* beta-Ga2O3 [C2/m], Rh on Ga's site, charge +1, spin 1/2, on the Ga site with 6 O at a mean 2.00 Å, about Cs symmetry, nucleus: Ga with 4 O at 1.82 to 1.88 Å, 3.36 Å from the atom with the most spin, mean of 2 alike: PBEsol on HSE06 geometries (remark: the isotropic part lacks core polarization) isotropic hyperfine parameter a(⁶⁹Ga) -19.2 MHz, anisotropic part (A∥ − a$_{iso}$)/2 of the ⁶⁹Ga hyperfine interaction -0.62 MHz
* wurtzite gallium nitride, substitutional manganese on the gallium site paired with the nitrogen vacancy, charge +2, spin 3/2, about Cs symmetry, nucleus: Ga with 4 N at 1.93 to 1.99 Å, 3.17 Å from the atom with the most spin, mean of 2 alike: DD-PBE0 on HSE06 geometries (remark: may be spin-contaminated; the isotropic part lacks core polarization) isotropic hyperfine parameter a(⁶⁹Ga) 22.0 MHz, anisotropic part (A∥ − a$_{iso}$)/2 of the ⁶⁹Ga hyperfine interaction 1.58 MHz
* zinc-blende GaAs [F-43m], B on Ga's site next to O on As's site, charge 0, spin 1/2, about C3v symmetry, nucleus: Ga with 4 As at 2.45 to 2.46 Å, 6.51 Å from the atom with the most spin, mean of 3 alike: PBEsol on HSE06 geometries (remark: this charge is never the stable one; the isotropic part lacks core polarization) isotropic hyperfine parameter a(⁶⁹Ga) 25.5 MHz, anisotropic part (A∥ − a$_{iso}$)/2 of the ⁶⁹Ga hyperfine interaction 0.55 MHz